Calculated properties

When intermetallic MgIn (space group P4/mmm) is calculated with RPBE, the cell parameter a is 3.321 Å and the cell parameter along the c axis is 4.442 Å. Experimentally, it has a = 4.58 Å (L1_0, face-centred tetragonal cell).
When intermetallic Ba5Al5Pb (space group P-6m2) (r2SCAN lattice parameters and atomic positions) is calculated with LAK + Boltzmann transport with a constant mean free path (remark: not checked against measurements), the transverse orbital magnetoresistance Δρ/ρ at Bλ = 100 T nm (averaged over three axes) is 1.0 %, the transverse orbital magnetoresistance Δρ/ρ at Bλ = 1000 T nm (averaged over three axes) is 28 %, the longitudinal orbital MR (three-axis average, field × mean free path = 100 T nm) is 0.18 % and the longitudinal orbital MR (three-axis average, field × mean free path = 1000 T nm) is 3.1 %.
When outdiffusion of atomic sulfur at the nickel/silicon-terminated NiSi(111) surface (axes b < a < c, 1.3 S atoms/nm², from its most stable site up to 2.15 Å deep to that on the surface) is calculated with RPBE + harmonic transition-state theory on rescaled rev-vdW-DF2 geometries and vibrations (remark: not checked against measurements; a whole plane shifted sideways, so it may depend on the slab's size; metastable, as a structure with a displaced host atom lies over 1 eV lower; rough, as the saddle is mainly a motion of other atoms; the saddle leads to a state with a displaced host atom; almost no barrier, so only a formal rate), the log₁₀ rate constant (s⁻¹) at 200 °C is 13.0, the log₁₀ rate constant (s⁻¹) at 300 °C is 13.0 and the log₁₀ rate constant (s⁻¹) at 400 °C is 13.0.
When the Σ83 (119)[1-10] symmetric tilt grain boundary in rock-salt TaC is calculated with DFT-PBEsol (remark: not checked against measurements), the interfacial energy of the grain boundary is 2.152 J m⁻².